Calculated properties

Compound & Symmetry & Case & Method & Remark & Result \\
\hline
Q³ α-cristobalite SiO2(101) surface (4.9 SiOH nm⁻²) & - & band of the O-H stretch of weakly hydrogen-bonded OH bonded to Si (one mode per cell) at the reacting site before the step O-H* + Si(nPr)Cl3 → O-Si(nPr)Cl2* + HCl, 1.6 nm² cell & PBEsol & not checked against measurements; rough, from few k-points & infrared intensity per cell, sum of the two in-plane polarizations 540 km/mol \\
Si2ON2 & Cmc21 & Bi on Si's site & DD-RSH-CAM & a charge may not be stable; the carriers may be the host's own; a further charge may be stable; this method missed its lab check & minimum stable charge q_min -5 e \\